Calculated properties

ordered GaTe0.375Se0.5S0.125 (space group P1, #1), As-on-Se substitution (site 3 of 4), 1 of 8 replaced
functional: M06-SX
remark: doubtful
cell spin magnetic moment: 0.500 μB
max. atomic spin moment ms: 0.103 μB

NaSeAsS (space group Cc, #9), neutral As vacancy, 32-site supercell
functional: GGA-PBEsol
remark: doubtful
cell spin magnetic moment: 0.105 μB
max. atomic spin moment ms: 0.024 μB

ordered K1.5Na0.5FeO4 (space group P-3m1, #164), Mn-on-Fe substitution, 1 of 4 replaced
functional: GGA-PBEsol
cell spin magnetic moment: 7 μB
max. atomic spin moment ms: 1.234 μB

potassium barium uranium oxide K4BaU3O12 (space group Im-3m, #229), vanadium-on-U substitution, 1 of 6 replaced
functional: TASK
cell spin magnetic moment: 1 μB
max. atomic spin moment ms: 0.178 μB

CoAg4Al3 intermetallic (space group R3m, #160), neutral antisite Al on the Ag sublattice (site 1 of 4), 32-site supercell
functional: r²SCAN
remark: doubtful
cell spin magnetic moment: 3.322 μB

scandium manganese aluminum sulfide ScMnAlS4 (space group Imma, #74), neutral Sc vacancy, 28-site supercell
functional: r2SCAN+rVV10
remark: doubtful
cell spin magnetic moment: 0.014 μB
max. atomic spin moment ms: 4.051 μB

ordered Mg0.25Cd0.75Se (space group P3m1, #156), Sb-on-Se substitution (site 1 of 4), 1 of 16 replaced
functional: AM05
remark: doubtful: the moment doesn't fit the electron count, so bands are partly filled on this k-mesh
cell spin magnetic moment: 0.554 μB
max. atomic spin moment ms: 0.128 μB

CoSr2O2Br2 (space group I4/mmm, #139), P-on-O substitution, 1 of 10 replaced
functional: HISS
cell spin magnetic moment: 14 μB
max. atomic spin moment ms: 2.641 μB